Computed values

The (11-20) surface plane of rhombohedral Sr2AuN (space group R-3m) (7.6 Å slab) was studied in HISS, where its ionization potential equals 3.07 eV. Ti2ZnSn (space group I4/mmm) was studied in DFT (PBEsol), where its electronic density of states near the Fermi level (within about 0.4 eV) equals 0.791 states/eV per atom. A neutral Sb interstitial in tetragonal Au5SiSb (space group P4/mmm) (28-atom simulation cell, with respect to the elemental phases) was studied in DFT (PBEsol) (remark: doubtful), where its formation enthalpy equals 2.17 eV. Experiment gives Ba (Im-3m) a work function of 2.52 eV (thermionic). The (10-10) surface plane of hexagonal close-packed Ba (7.5 Å slab) was studied in DFT (PBEsol), where its work function equals 2.44 eV. Sc2Rh4InAl (space group P4/mmm) was studied in PBEsol+DMFT, where its calculated band gap Eg equals 0.00 eV. Within optPBE-vdW, an Al dopant on a Ga site in hexagonal MgPd2Ga (space group P63/mmc) (on 1 of 8 sublattice sites) (remark: doubtful: it includes the strain energy of another functional's geometry) is found to have a substitutional energy of -0.39 eV. Within DFT (PBEsol), SrAg3Ga2 (space group P-1) is found to have an electronic density of states near the Fermi level (within about 0.4 eV) of 0.441 states/eV per atom. Within SevenNet-l3i5 (machine-learned potential), monoclinic Mg2Pd5Ag4Au (space group Cm) is found to have a G_Hill of 32.47 GPa, a VRH Young's modulus of 88.64 GPa, a highest Γ-point phonon frequency of the simulation cell of 233.0 cm⁻¹, an enthalpy of mixing ΔH_mix from the C2/m end members Mg2Pd5Au5 and Mg2Pd5Ag5 of -6.945 meV per atom, a Hill-averaged Poisson ratio of 0.365 and a polycrystalline longitudinal sound velocity of 3.912 km s⁻¹.